We ran r²SCAN on V2B3 [Cmcm, #63] and found that its electrical resistivity of a square nanowire 8 nm wide at 300 K (r2SCAN, with any SOC correction) is 20.4 uOhm cm, its electron mean free time in the Drude model at 300 K is 17.8 fs, its r2SCAN Ziman electron-phonon resistivity at 77 K, SOC-corrected where applicable is 0.48 uOhm cm, its r2SCAN plasma frequency is 4.60 eV, its r2SCAN phonon-limited temperature coefficient of resistivity α at 300 K with any correction for spin-orbit coupling is 0.489 % per K and its r2SCAN electrical resistivity anisotropy ratio (max/min, including any SOC correction) is 1.57. We ran r²SCAN on ZrPd6Zn (101) [P4/mmm, #123] and found that its specific surface energy is 1.79 J/m^2. When Zr5ZnSb3 [P63/mcm, #193] is calculated with r²SCAN, the formation energy per atom is -0.81 eV atom⁻¹. When AuPb [P63/mmc, #194] is calculated with r²SCAN, the net magnetization is 0.00 μB/atom.